{"compound": "unsupported 10-cation-layer Hf0.5Zr0.5O2 (111) slab cleaved from the monoclinic P21/c phase", "system": "bare, with alternating planes of hafnium and zirconium", "method": "one-shot HSE06 on r2SCAN+rVV10 orbitals and geometries", "remark": "not checked against measurements", "surface energy (mean of both faces) [J/m2]": 1.29, "energy relative to the bulk monoclinic (P21/c) phase [meV per cation]": 197.6}
{"compound": "a free-standing (001) film of 6 cation layers cut from tetragonal (P42/nmc) ZrO2", "system": "indexed on a 3.6 × 3.6 × 5.2 Å cell, with 2 × (O replaced by NH) on each face per 26 Å² cell", "method": "r2SCAN on r2SCAN+rVV10 geometries", "remark": "not checked against measurements", "surface energy (mean of both faces, relative to the crystal and free NH3 and H2O at 0 K) [J/m2]": 2.86, "energy relative to the bulk monoclinic (P21/c) phase and free NH3 and H2O at 0 K [meV per cation]": 849.0, "energy of the crystal that it was cut from relative to the bulk monoclinic (P21/c) phase [meV per cation]": 79.8, "energy change from the bare film (per O replaced by NH, taking up NH3 and giving off H2O, negative if favorable) [eV]": 1.191}
{"compound": "unsupported 5-cation-layer HfO2 (101) slab cleaved from the tetragonal P42/nmc phase", "system": "Miller indices referred to a 3.6 × 3.6 × 5.2 Å cell, 4 HF adsorbed per 45 Å² surface cell on each side", "method": "one-shot HSE06 on r2SCAN+rVV10 orbitals and geometries", "remark": "not checked against measurements; it may have no barrier to the lower form; only metastable", "surface energy (mean of both faces, relative to the crystal and free HF at 0 K) [J/m2]": -0.91, "energy relative to the bulk monoclinic (P21/c) phase and free HF at 0 K [meV per cation]": -99.4, "energy change from the bare film (per HF taken up, negative if favorable) [eV]": -1.476}
{"compound": "tetragonal ZrAl3 intermetallic", "space_group": "I4/mmm", "system": "(103) facet, outer planes as cut: Al/Al/Al/Zr at depths of 0.0/0.4/0.8/1.2 Å, axes: 4.0 × 4.0 × 17.3 Å", "method": "rev-vdW-DF2", "remark": "not checked against measurements", "surface energy (at mid-range chemical potentials) [J/m2]": 1.79, "surface energy (Al-poor limit) [J/m2]": 1.82, "surface energy (Al-rich limit) [J/m2]": 1.75}
{"compound": "unsupported (100) thin film of β-phase (C2/m) Ga2O3 with a thickness of 6 cation layers", "system": "indexed on a 12.2 × 3.0 × 5.8 Å cell, 2×1 cell, with 1 × (O replaced by 2 Cl) on each face per 35 Å² cell", "method": "r2SCAN on r2SCAN+rVV10 geometries", "remark": "not checked against measurements", "surface energy (mean of both faces, relative to the crystal and free HCl and H2O at 0 K) [J/m2]": 0.49, "energy relative to the bulk β (C2/m) phase and free HCl and H2O at 0 K [meV per cation]": 89.4, "energy change from the bare film (per O replaced by 2 Cl, taking up HCl and giving off H2O, negative if favorable) [eV]": -0.413, "magnitude of the difference between its faces' vacuum levels [eV]": 0.00}
{"compound": "free-standing slab model of the anatase (I41/amd) TiO2 (100) surface containing 8 cation layers", "system": "2 by 1 cell, each surface having taken up 10 H2O for every 72 Å²", "method": "r2SCAN+rVV10", "remark": "this method missed its lab check", "surface energy (mean of both faces, relative to the crystal and free H2O at 0 K) [J/m2]": -1.01, "energy change from the bare film (per H2O taken up, negative if favorable) [eV]": -0.887}
{"compound": "hexagonal palladium silicide (Pd2Si)", "space_group": "P-62m", "system": "(10-11) facet, outer planes as cut: Pd/Pd/Si/PdSi at depths of 0.0/0.5/0.7/1.2 Å", "method": "rev-vdW-DF2", "remark": "not checked against measurements", "surface energy (at mid-range chemical potentials) [J/m2]": 1.69, "surface energy (Si-poor limit) [J/m2]": 1.75, "surface energy (Si-rich limit) [J/m2]": 1.63}